Calculations on a (111)-oriented film of Rh (thickness ≈ 9 Å, Cu substituted for the outermost Rh) with SCAN yield a N(E) within ~0.2 eV of EF of 1.159 states/eV per atom.

Calculations on a sheet of brucite MgH2O2 (P-3m1) (5 layers) with PBE+rVV10L yield an ionization potential of 4.45 eV.

With WC, we obtain for In on a lattice site (InSi) in Si-II (dopant: In, 6.25%) (remark: doubtful) a N(E) within ~0.4 eV of EF of 0.335 states/eV per atom.

Calculations on the dhcp Al (0001) surface (4.7 Å slab) with PBEsol (remark: doubtful) yield a N(E) within ~0.2 eV of EF of 0.467 states/eV per atom.

Calculations on a sheet of WMoTe4 (Pmma) (1 layer) with optB88-vdW yield an ionization potential of 4.87 eV.

Calculations on ordered Ta0.5Nb0.5C (P4/mmm, #123) with LDA (remark: doubtful: it includes the strain energy of another functional's geometry) yield a formation enthalpy of -0.71 eV/atom.

With r²SCAN, we obtain for the Al3Cu2Ir (100) surface (Cmmm, #65) (6.3 Å slab) a N(E) within ~0.2 eV of EF of 0.290 states/eV per atom.

With PBEsol, we obtain for the GeLi2Zn (110) surface (F-43m, #216) (4.3 Å slab) an average nearest-neighbor distance ⟨dNN⟩ of 2.542 angstrom, a slab thickness between the outermost nuclei of 2.657 angstrom and a smallest interatomic separation of 2.477 angstrom.

Calculations on the (100) surface of In2Ga3As5 (Imm2) (4.2 Å film) with PBE yield an average nearest-neighbor distance ⟨dNN⟩ of 2.485 angstrom, a slab thickness between the outermost nuclei of 3.103 angstrom and a smallest interatomic separation of 2.437 angstrom.

With PBE, we obtain for the FeNi (10-10) surface (R-3m, #166) (4.4 Å slab) a surface energy of 2.19 J m⁻².

With PBEsol, we obtain for the (010) surface of ZrTiSi2 (Pmn21) (20.3 Å film) a N(E) within ~0.2 eV of EF of 0.495 states/eV per atom.

With PBE, we obtain for the (010) surface of CrZn2Te3 (Imm2) (6.6 Å film) a surface energy of 0.26 J m⁻².

Calculations on the NW (10-10) surface (P6_3mc, #186) (5.0 Å slab) with PBE (remark: doubtful) yield a N(E) within ~0.4 eV of EF of 0.791 states/eV per atom.

Calculations on a neutral vacancy on the As sublattice (VAs) (next to 3 Al and 1 In) in ordered Al0.75In0.25P0.25As0.75 (Amm2, #38) (32-site supercell) with LDA (remark: doubtful: the moment doesn't fit the electron count, so bands are partly filled on this k-mesh) yield a net spin magnetic moment per cell of 0.872 μ_B and a maximum local spin moment of 0.166 μ_B.

With LDA, we obtain for the CNTi2 (110) surface (P4/mmm, #123) (4.2 Å slab) a N(E) within ~0.2 eV of EF of 0.365 states/eV per atom.

Calculations on a Sb atom occupying a Si lattice site (SbSi) (site 3 of 4) in LaSi4Ti3 (Pm, #6) (dopant: Sb, 6.25%) with r²SCAN yield a N(E) within ~0.4 eV of EF of 0.569 states/eV per atom.

With r²SCAN, we obtain for the B3 AlSb (110) surface (19.6 Å slab) an electron affinity χ of 4.21 eV. In experiments on the (110) surface of AlSb (F-43m), the electron affinity is 3.6 eV (single crystal, (110) face, 300 K).

Calculations on the O4SiTi (010) surface (Cmmm, #65) (12.7 Å slab) with PBEsol yield a calculated Eg^dir of 1.056 eV.

Calculations on the (010) surface of Al6P4SbAs (Cm) (11.9 Å film) with PBEsol yield an ionization potential of 5.09 eV.

With PBE+D3(BJ), we obtain for HfS8SnTiZr (P2/m, #10) a formation enthalpy of -1.30 eV/atom.

Calculations on the ordered In0.5Al0.5P0.25As0.75 (010) surface (Cm, #8) (8.2 Å slab) with LDA yield an electron affinity χ of 4.17 eV.

With PBE, we obtain for the thortveitite-type Ge2In2O7 (110) surface (C2/m, #12) (10.6 Å slab) an ionization potential of 7.39 eV.

Calculations on a neutral vacancy on the Zn sublattice (VZn) in spinel Cr2Se4Zn (28-site supercell) with PBE yield a calculated max. energy gap near EF of 0.252 eV and a calculated energy gap between occupied and unoccupied states of 0.000 eV. Experiment gives undoped Cr2Se4Zn (spinel, Fd-3m) an optical gap of 1.28 eV (absorption edge).

Calculations on Cl substituting for S (site 1 of 3) in Cd4ZnS3Se2 (Cm) (1 in 9) with vdW-DF yield a calculated max. energy gap near EF of 0.544 eV and a calculated energy gap between occupied and unoccupied states of 0.000 eV.